KCu2S3 (Cmcm), (111) surface by r²SCAN -> WF 4.01 eV
EuYIn (No. 194), (0001)-oriented surface by r²SCAN -> WF 2.41 eV
Ba$_{2}$AlGe$_{2}$ (No. 12), (11$\bar{1}$)-oriented surface by r²SCAN -> WF 1.91 eV
Zr$_{2}$Mn$_{3}$Ir (No. 166), (11$\bar{2}$3)-oriented surface by r²SCAN -> WF 3.92 eV